bare monoclinic-phase HfO2 (-111) substrate, Si atom (in Br3Si; bonded to 3 Br, and to O of the surface) of reacted SiBr4 (split into Br3Si (on Hf and O) and Br (on Hf)), areal coverage of 0.76 per square nanometer; r2SCAN+rVV10 (remark: other products may be lower); distance from Si to its nearest bonded Br neighbour: 2.18 Å; largest bonded Si–Br distance: 2.23 Å; adsorbate–substrate bond distance d(Si–O): 1.59 Å; height h above the top non-H atom of the adsorbate-free slab: 1.6 Å